Q: What does r²SCAN give for Sr₂NiO₃ (space group Immm)?
A: The calculated energy gap is 0.3 eV.